DFT results

Within r2SCAN meta-GGA, the substitutional Cl-P pair (both on Cu sites) in copper (Fm$\bar{3}$m) (108-site supercell, 3.09 Å apart, on lattice sites 2.53 Å apart, sharing no host neighbours) (remark: this method missed its lab check on indium's pairs in Cu and Ag) is found to have a binding energy (positive for attraction) of 0.219 eV.
The interstitial-interstitial N–O complex in aluminum (Fm$\bar{3}$m) (108-atom host supercell) was studied in RPBE on rescaled r2SCAN geometries (remark: not checked against measurements; takes r2SCAN's k-mesh correction, which is too large for this functional; the interaction reaches far, so further shells and periodic images may matter), where its maximum binding energy among the configurations examined (attraction positive) equals 0.318 eV.